First-principles data

A neutral Te vacancy in Y3AsTe2 [P-3m1] (54-atom cell, from the pure elements) was studied in SevenNet-l3i5 (machine-learned potential), where its formation enthalpy equals 3.2 eV.
MgPb₂SnSe₄ [C2/m] was studied in PET-MAD-S 1.6 (machine-learned potential) (remark: without LO-TO splitting), where its highest-frequency Γ mode without LO–TO splitting equals 198 cm^-1.
Within r²SCAN, Ti₂CoPd [Cmmm] is found to have a lattice parameter a of 3.968 Å, a length of lattice vector b of 3.973 Å, a unit-cell edge length c of 7.139 Å, a density of 7.704 g/cc, a mean NN distance of 2.614 Å and a Co–neighbour distance averaged over the 12 closest atoms of 2.641 Å.
Within GGA-PBEsol, Pd₂PtAl [P4/mmm] is found to have a volume per atom of 14 Å³ per atom.
A neutral Sc interstitial in Sc12GaAl3 [P4/mmm] (32-atom cell) was studied in r²SCAN, where its maximum atomic displacement in the host lattice equals 1.636 Å.
Within r²SCAN, a substitutional Y impurity at the Sc site in ScCuZrSe₄ [Imma] (site fraction 1/4) is found to have a lattice parameter a of 7.737 Å, a length of lattice vector b of 7.799 Å, a unit-cell edge length c of 10.98 Å, an average distance from the dopant site to its 6 nearest neighbors of 2.824 Å and a volumetric strain based on volume per atom of 1.611 %.
Within HSE, a (001)-oriented TlO₄Br surface [Pnma] (11.4 Å thick film) is found to have an ionization potential (IP) of 8.4 eV.
Within HSE, a (10-10) surface slab of WTi₂O₆ (around 13 Å in thickness, indices relative to the ordered structure's axes, outermost Ti exchanged for Mo) (remark: doubtful) is found to have a workfunction of 3.1 eV.
A two-dimensional (2D) nanosheet of HfSnS₄ was studied in HISS, where its ionization potential (IP) equals 7.8 eV.
A neutral P vacancy in InGaAl2P4 [I-4] (32-atom cell) was studied in r²SCAN+D3(BJ) (remark: doubtful), where its total magnetization of the cell equals 0.333 μ_B and its maximum local spin moment equals 0.049 μ_B.
Fe2CoGe [F-43m] was studied in GGA-PBEsol, where its bulk elastic modulus equals 226 GPa.
a (100)-oriented Sr₂CuO₂ClBr surface [I4mm] (5.9 Å thick film) was studied in GGA-PBEsol, where its workfunction equals 4.5 eV.